- monoclinic Ca3MgTa2N6 (C2/m): r²SCAN density 6.70 g/cm³, energy above competing phases 16 meV/atom, cohesive energy 5.81 eV/atom
- monoclinic Ba3GaN3 (P21/c): r²SCAN net magnetic moment 0.00 μB per atom
- monoclinic Sc2Ga2Hf5O16 (C2/m): r2SCAN0 calculated least direct gap 6.98 eV, density 7.32 g/cm³, energy above competing phases 37 meV/atom
- hexagonal LaSi2 (P6/mmm), spin-orbit: if heavy: isotropic Eliashberg theory in r2SCAN superconducting temperature by isotropic Eliashberg theory 12.7 K [observed: LaSi2 (C_c): superconducting temperature = 2.3 K]
- cubic Ba2ZrTeO6 (Fm-3m): r²SCAN shear modulus 77 GPa, Young's modulus 196 GPa
- monoclinic Ca3La7Ce3N13 (Cm), (10-2)-oriented surface: r²SCAN (remark: may be polar) surface energy 1.08 J/m²
- NbNi2Zn (Fm-3m): Meep, on r2SCAN wire-grid extinction ratio at 365 nm 42.7 dB
- AlGeO3 (C2/m): HSE06 calculated least direct gap 6.22 eV, density 4.64 g/cm³, energy above competing phases 15 meV/atom
- trigonal LiTiWCo2As3 (P3m1), (10-13)-oriented surface, treated as non-magnetic: r²SCAN (remark: may be polar) surface energy 1.42 J/m²
- orthorhombic LiPd2Be13B2 (Amm2): r²SCAN net magnetic moment 0.00 μB per atom
- monoclinic Pr2TaNbO8 (C2): HSE06 (remark: 4f levels left out) calculated least direct gap 5.57 eV
- LaBe2B3O8 (Cc): r2SCAN+rVV10 bulk modulus 189 GPa
- monoclinic Mg4CrS5 (Cc), temperature: 300: Boltzmann equation in the hybrid HSE06 mean width of the phonons, as a share of their frequency, in HSE06 at 300 K 1.9 %
- trigonal CaSiTeO6 (P-31c), (10-12)-oriented surface: r²SCAN surface energy 1.10 J/m²
- cubic CaIn2O4 (Fd-3m): r²SCAN bulk modulus 134 GPa
- tetragonal AgZn2BO4 (I-42m), (102)-oriented surface: r²SCAN surface energy 0.93 J/m²